Calculated properties

## outward F diffusion step at the TiSi(210) surface terminated by Si and Ti, axes b < c < a, the most weakly bound atom of an adsorbed layer of 5.1 F atoms/nm² (5 per cell), with the others left on the surface, from its most stable site 2.15 to 4.3 Å deep to that up to 2.15 Å deep
RPBE + harmonic transition-state theory on rescaled rev-vdW-DF2 geometries and vibrations results
remark: not checked against measurements
log₁₀[k(200 °C)/s⁻¹]: 4.3
log₁₀[k(300 °C)/s⁻¹]: 5.9
log₁₀[k(400 °C)/s⁻¹]: 6.9

## outward diffusion of F at the Ru/Si-terminated CsCl-type RuSi(110) surface, 1.4 F atoms/nm², from the lowest-energy site at a depth of 2.15–4.3 Å to the lowest-energy site within 2.15 Å below the surface
RPBE + harmonic transition-state theory on rescaled rev-vdW-DF2 geometries and vibrations results
remark: not checked against measurements; the shallow and deep sites lie at nearly one depth; rough, as the saddle is mainly a motion of other atoms
log₁₀[k(200 °C)/s⁻¹]: 11.7
log₁₀[k(300 °C)/s⁻¹]: 11.9
log₁₀[k(400 °C)/s⁻¹]: 12.1

## La2Si2O7 in the amorphous state, reaction La-O + NH3 → La-NH2 + H-O of one molecule with one La-O bond, one typical site with d(La–O) = 2.43 Å, CN(attacked La) = 8 O, CN(leaving O) = 1 Si + 2 La, angles at O = 108° and 157° to this bond
transition-state theory on r²SCAN+rVV10 results
remark: not checked against measurements; a learned potential made the glass; other bonds change too; the search is unsure in glasses with a metal; a higher saddle may lie on the way; no tunnelling or back reaction
decadic logarithm of the rate coefficient in s⁻¹ for a molecule in the site neighbouring the bond at 400 °C: 10.7
decadic logarithm of the rate coefficient in s⁻¹ for a molecule in the site neighbouring the bond at 900 °C: 11.8

## O out-diffusion at the Ru(10-11) surface, O coverage 15.1 nm⁻² (10 per cell), least strongly bound atom, lowest-energy site at depth 2.15–4.3 Å → lowest-energy subsurface site at depth ≤ 2.15 Å, others stay on the surface
BEEF-vdW + harmonic transition-state theory on rescaled rev-vdW-DF2 geometries and vibrations results
remark: not checked against measurements
log₁₀[k(200 °C)/s⁻¹]: 3.3
log₁₀[k(300 °C)/s⁻¹]: 5.0
log₁₀[k(400 °C)/s⁻¹]: 6.3

## outward O diffusion step at the NiSi(010) surface terminated by Ni and Si, axis order b < a < c, weakest-bound atom of the adsorbed O layer, 10.4 nm⁻² or 6 per cell, with the others on the surface, most stable site (depth 2.15–4.3 Å) to most stable site (depth ≤ 2.15 Å)
rev-vdW-DF2 + harmonic transition-state theory results
remark: not checked against measurements
log₁₀[k(200 °C)/s⁻¹]: 9.9
log₁₀[k(300 °C)/s⁻¹]: 10.4
log₁₀[k(400 °C)/s⁻¹]: 10.8

## migration of atomic oxygen into the Ir(211) stepped surface, 5.5 O/nm² adlayer (4/cell), weakest-bound atom, subsurface ≤ 2.15 Å deep → 2.15–4.3 Å deep, most stable site of each range, rest on the surface
RPBE + harmonic transition-state theory on rescaled rev-vdW-DF2 geometries and vibrations results
remark: not checked against measurements
log₁₀[k(200 °C)/s⁻¹]: -20.5
log₁₀[k(300 °C)/s⁻¹]: -14.6
log₁₀[k(400 °C)/s⁻¹]: -10.5

## outward diffusion of N at the Mo(111) surface, the most weakly bound atom of an adsorbed layer of 9.7 N atoms/nm² (5 per cell), with the others left on the surface, from its most stable site up to 2.15 Å deep to that on the surface
RPBE + harmonic transition-state theory on rescaled rev-vdW-DF2 geometries and vibrations results
remark: not checked against measurements; the layer reconstructs the surface, and other reconstructions may be lower; metastable, as a structure with one of the layer's atoms under the surface lies lower; a whole plane shifted sideways, so it may depend on the slab's size; rough, as the saddle is mainly a motion of other atoms; the saddle leads to a state with another adatom moved
log₁₀[k(200 °C)/s⁻¹]: 1.1
log₁₀[k(300 °C)/s⁻¹]: 3.2
log₁₀[k(400 °C)/s⁻¹]: 4.7

## outward B diffusion step at the CoSi2(110) surface terminated by Co and Si, θ_B = 1.2 nm⁻², IS: lowest subsurface minimum at depth ≤ 2.15 Å, FS: lowest on-surface minimum
RPBE + harmonic transition-state theory on rescaled rev-vdW-DF2 geometries and vibrations results
remark: not checked against measurements; a host atom moved far off its site
log₁₀[k(200 °C)/s⁻¹]: 9.5
log₁₀[k(300 °C)/s⁻¹]: 10.1
log₁₀[k(400 °C)/s⁻¹]: 10.5

## inward diffusion of F at the Al/Rh-terminated RhAl(110) surface, the most weakly bound atom of an adsorbed layer of 10.6 F atoms/nm² (8 per cell), with the others left on the surface, from its most stable site on the surface to that 2.15 to 4.3 Å deep
BEEF-vdW + harmonic transition-state theory on rescaled rev-vdW-DF2 geometries and vibrations results
remark: not checked against measurements; the layer reconstructs the surface, and other reconstructions may be lower; metastable, as a structure with another adatom moved lies lower
log₁₀[k(200 °C)/s⁻¹]: -33.1
log₁₀[k(300 °C)/s⁻¹]: -25.2
log₁₀[k(400 °C)/s⁻¹]: -19.7

## a-C:H with 36 at.% H (modeled as C96H54), reaction C-C + HBr → C-Br + H-C of one molecule with one C-C bond, at one 1.58 Å bond picked for a low transition state, with the attacked C bonded to 1 H and 2 C, and the leaving C to 4 C at angles of 91°, 113° and 133° to the bond
transition-state theory on r²SCAN+rVV10 results
remark: not checked against measurements; the glass is a bond-switching model; may be several orders of magnitude too high; the highest of 2 saddles; no tunnelling or back reaction
decadic logarithm of the rate coefficient in s⁻¹ for a molecule in the site neighbouring the bond at 25 °C: 0.7
log10 per-bond rate (s⁻¹, equilibrated with 1 bar of gas, 25 °C): 0.7

## inward diffusion of H at the Al-terminated Al3Ti(110) surface, the most weakly bound atom of an adsorbed layer of 10.0 H atoms/nm² (7 per cell), with the others left on the surface, from its most stable site on the surface to that up to 2.15 Å deep, no tunneling
rev-vdW-DF2 + harmonic transition-state theory results
remark: not checked against measurements
log₁₀[k(200 °C)/s⁻¹]: 8.3
log₁₀[k(300 °C)/s⁻¹]: 9.1
log₁₀[k(400 °C)/s⁻¹]: 9.7

## inward diffusion of O at the Si-terminated (10-11) facet of the hexagonal phase of MoSi2, initial state: most stable surface site, final state: most stable subsurface site down to 2.15 Å, moving atom: the most weakly adsorbed of 4 O per cell (5.6 nm⁻²), others remain adsorbed
r²SCAN+rVV10 + harmonic transition-state theory on rescaled rev-vdW-DF2 geometries and vibrations results
remark: not checked against measurements; rough, as the saddle is mainly a motion of other atoms; the saddle leads to a state with a displaced host atom
log₁₀[k(200 °C)/s⁻¹]: -9.1
log₁₀[k(300 °C)/s⁻¹]: -5.2
log₁₀[k(400 °C)/s⁻¹]: -2.5